[HSE06] Cd3S4Zn (Amm2, No. 38), neutral zinc antisite on the cadmium site (Zn_Cd) (site 1 of 2), supercell size: 32 atoms: calculated largest energy gap near the Fermi level = 2.243 eV, calculated energy gap between occupied and unoccupied states = 2.243 eV
[r2SCAN] RuTi5 (P63/mmc, No. 194): volume = 16.7 Å3/atom
[HSE12s] Ba4Ge9SiSn2 (Cm, No. 8): DOS near E_F (about ±0.4 eV) = 0.351 states/eV per atom
[LDA+U] Cr4MgMnSe8 (F-43m, No. 216): largest on-site spin moment = 4.430 Bohr magnetons
[PBEsol] (11-20)-oriented AsLa2Ni2P surface (P-6m2, No. 187), d_slab = 6.1 Å: VBM depth below vacuum = 3.46 eV
[r2SCAN+SOC] Li2OsCl6 (R-3): largest on-site spin moment = 1.409 Bohr magnetons, maximum absolute site-resolved orbital moment m_orb = 0.462 Bohr magnetons
[PBEsol] Cd7HgSe7Te (Cm, No. 8), neutral vacant cadmium site (Va_Cd) (site 1 of 7), supercell size: 32 atoms: calculated largest energy gap near the Fermi level = 0.344 eV, calculated energy gap between occupied and unoccupied states = 0.000 eV
[BEEF-vdW] CoVO4 (C2/m), (100) surface, 11.0 Å film (remark: doubtful: it includes the strain energy of another functional's geometry): specific surface energy = 0.87 J/m2
[PBEsol] (0 1 0)-oriented AlGa3InSb5 surface (Cm, No. 8), d_slab = 6.6 Å: VBM depth below vacuum = 4.72 eV
[HISS] Ti6V6MnCu2 (Fmmm) (remark: doubtful: it includes the strain energy of another functional's geometry): formation energy referenced to the I4/mmm phases of Ti2V2Mn and Ti2V2Cu = 25.34 meV/atom
[r2SCAN] (0001)-oriented rhombohedral FOSm surface, d_slab = 6.4 Å: degree of spin polarisation around E_F = 100 %, largest on-site spin moment = 4.965 Bohr magnetons
[r2SCAN+SOC] (1 1 0)-oriented C3Ti2Zr surface (I4/mmm, No. 139), d_slab = 8.9 Å: DOS near E_F (about ±0.2 eV) = 0.163 states/eV per atom